Computed values

| formula | symmetry | method | magnetization M [μB per atom] |
|---|---|---|---|
| GaZnMg | P63mc | DFT (PBEsol) | 0.00 |
| Pt3Y7 | P63mc | DFT (r2SCAN) | 0.25 |
| LiPd3Sn2 | P6/mmm | DFT (r2SCAN) | 0.00 |
| TlPdSb | P213 | DFT (r2SCAN) | 0.00 |